| Formula | Space group | Functional | Result |
|---|---|---|---|
| LiMgPt2Sb2 | I-42d | DFT (r2SCAN) | solar absorptance of a flat surface 28 %; −ε_1/ε_2 at 633 nm 2.85; reflectance at 633 nm 82 %; luminous transmittance in daylight (10 nm film) 72 % |
| Al2 Mg1 Ni1 | No. 63 | DFT (r2SCAN) | solar absorptance of a flat surface 34 %; −ε_1/ε_2 at 532 nm 0.00; reflectance at 532 nm 51 %; luminous transmittance in daylight (10 nm film) 24 %; polarization-dependent reflectance difference (532 nm) 8 points |
| Zr3InC | Pm-3m | DFT (r2SCAN) | solar absorptance of a flat surface 50 %; −ε_1/ε_2 at 450 nm 0.16; reflectance at 450 nm 62 %; polarization-dependent reflectance difference (450 nm) 0 points |
| LuNi | Pnma | DFT (r2SCAN) | solar absorptance of a flat surface 39 %; −ε_1/ε_2 at 633 nm 0.22; reflectance at 633 nm 59 %; luminous transmittance in daylight (10 nm film) 24 %; polarization-dependent reflectance difference (633 nm) 4 points; average interband ε_2 from 800 to 2500 nm 40.5 |